DFT results

Mg-Au-In compound Mg4Au2In5 (P2/m, #10) by DFT (r2SCAN) → nearest neighbours (Mg–Au) 2.76 Å, nearest neighbours (Au–In) 2.87 Å, nearest neighbours (Mg–In) 3.06 Å
Mg-Zr-Co compound MgZr2Co2 (Immm, #71) by DFT (r2SCAN) → nearest neighbours (Co–Co) 2.21 Å, nearest neighbours (Zr–Co) 2.63 Å, nearest neighbours (Mg–Co) 2.66 Å
Sr-Au-Sn compound SrAuSn3 (I4mm, #107) by DFT (r2SCAN) → nearest neighbours (Au–Sn) 2.68 Å, nearest neighbours (Sr–Sn) 3.70 Å
hafnium vanadium germanide HfV6Ge6 (P6/mmm, #191) by DFT (r2SCAN) → nearest neighbours (V–Ge) 2.56 Å, nearest neighbours (Hf–Ge) 2.83 Å